Simulation summary

crystal & method & remark & sum of migration energy along [11̄0] and any defect formation energy [eV] & sum of migration energy along [332̄] and any defect formation energy [eV] & activation energy in the easiest direction minus the bulk value [eV] & activation energy in the easiest direction minus the bulk value, plus the segregation energy [eV] \\
\hline
Pd diffusion along the Σ11 (113)[1-10] symmetric tilt grain boundary in fcc Ir & PBEsol & the same calculation in r2SCAN missed its lab check & 2.93 & 4.10 & -1.61 & -1.84 \\